Calculated properties

According to r²SCAN, a (010)-oriented BaPt surface (Cmcm, #63) has a WF of 2.0 eV.